HSE06 hybrid DFT run on monoclinic ZrO2 [P21/c], Sr on Zr's site next to a vacancy of O, charge -1, spin 1/2, on the O site with 3 Zr at a mean 2.09 Å, about C1 symmetry, nucleus: Zr with 6 O at 2.00 to 2.28 Å, 3.59 Å from the atom with the most spin (remark: hardly checked against measurements for such a metal; much of the isotropic part may be the PAW potential's error; the isotropic part is numerically unsure by about 3 MHz; the orbital term is left out, and may be large; the isotropic part lacks core polarization) finished: ⁹¹Zr isotropic hyperfine coupling constant = -63.8 MHz